{"formula": "a Si vacancy near the interface of SiO2 on relaxed Si0.5Ge0.5(001)", "case": "1.8 Å into the Si0.5Ge0.5 from interface 2, at a site bonded to 1 Ge + 1 O + 2 Si", "xc": "HSE06 hybrid DFT", "remark": "one site in one model; not converged with the cell's size; this method missed its lab check", "defect level above the Si₀.₅Ge₀.₅ VBM for a change of charge from -1 to -2 with atoms frozen in the initial-state geometry [eV]": 0.83, "Franck-Condon relaxation energy in charge state -2 after the vertical transition from -1 [eV]": 0.14, "defect level above the Si₀.₅Ge₀.₅ VBM for a change of charge from -2 to -1 with atoms frozen in the initial-state geometry [eV]": 0.49, "Franck-Condon relaxation energy in charge state -1 after the vertical transition from -2 [eV]": 0.20, "mass-weighted structural difference between the equilibrium geometries in charge states -1 and -2 [amu^½ Å]": 4.0}